With PBE, we obtain for alpha-anhydrous cadmium sulfate a formation energy from the elements of -1.4 eV/atom. Experimentally, it has a formation enthalpy of -926.17 kJ/mol, or -1.5999 eV/atom (298 K).

With PBE, we obtain for an ultrathin sheet of WMoSe4 a formation energy from the elements of -0.5 eV/atom.

Calculations on Ga5AlNAs5 (Pm, monoclinic) with LDA (remark: doubtful: it includes the strain energy of another functional's geometry) yield a formation energy from the elements of -0.3 eV/atom.

With PBEsol, we obtain for KSrTiBiO6 (F-43m) (remark: doubtful: it includes the strain energy of another functional's geometry) a formation energy from the elements of -2.2 eV/atom.

With PBE, we obtain for cubic perovskite barium ruthenium trioxide (remark: doubtful: it includes the strain energy of another functional's geometry) a formation energy from the elements of -1.9 eV/atom.

With vdW-DF2, we obtain for Co6PbSb (P4/mmm, tetragonal) (remark: doubtful: it includes the strain energy of another functional's geometry) a formation energy from the elements of 0.7 eV/atom.

With PBE+D3(BJ), we obtain for LiAlF4 (R-3m) a formation energy from the elements of -3.4 eV/atom.

Calculations on B6N5As (P-62m, hexagonal) with rev-vdW-DF2 yield a formation energy from the elements of -0.7 eV/atom.

Calculations on HfTiTe4 (Pc, monoclinic) with PBEsol yield a formation energy from the elements of -0.6 eV/atom.

Calculations on WPtS4 (P2/m, monoclinic) with PBE+D3(BJ) yield a formation energy from the elements of -0.4 eV/atom.

Calculations on Li2AgSn (Fm-3m, cubic) with RPBE yield a formation energy from the elements of -0.3 eV/atom.

Calculations on TaZrW2 (P2/m, monoclinic) with SevenNet-0 (machine-learned potential) yield a formation energy from the elements of 0.0 eV/atom.

Calculations on SrNbO3 (I4/mcm, tetragonal) with PBE (remark: doubtful: it includes the strain energy of another functional's geometry) yield a formation energy from the elements of -2.7 eV/atom.

Calculations on silver tantalate (AgTaO3) (R-3c, rhombohedral) with LDA (remark: doubtful: it includes the strain energy of another functional's geometry) yield a formation energy from the elements of -2.4 eV/atom.

With LDA, we obtain for Ge3Si3N8 (C2, monoclinic) (remark: doubtful: it includes the strain energy of another functional's geometry) a formation energy from the elements of -0.9 eV/atom.

Calculations on BaSc2ZrO6 (P4/mmm, tetragonal) with PBEsol yield a formation energy from the elements of -3.0 eV/atom.

Calculations on BiSeS (C2/m, monoclinic) with PBE+D3(BJ) yield a formation energy from the elements of -0.4 eV/atom.

With rSCAN, we obtain for HgBa2CuO4 (P4/mmm, tetragonal) (remark: doubtful: it includes the strain energy of another functional's geometry) a formation energy from the elements of -1.8 eV/atom.

Calculations on NiAs-type molybdenum mononitride with PBEsol yield a formation energy from the elements of -0.6 eV/atom. In experiments on MoN (phase not stated), the formation enthalpy is -17 kcal/mol.

Calculations on SmCe (P4/mmm) with PET-OMat-S (machine-learned potential) yield a formation energy from the elements of 0.1 eV/atom.

Calculations on HfZr2Se6 (Immm, orthorhombic) with PBEsol yield a formation energy from the elements of -1.0 eV/atom.

With PBEsol, we obtain for MnFe2Pt4Pd5 (Pmmm) a formation energy from the elements of -0.2 eV/atom.

Calculations on MgCu7O8 (Pm, monoclinic) with MACE-MPA-0 (machine-learned potential) yield a formation energy from the elements of -0.8 eV/atom.

Calculations on PtAgSn2 (P-3m1, trigonal) with PET-OMat-S (machine-learned potential) yield a formation energy from the elements of -0.3 eV/atom.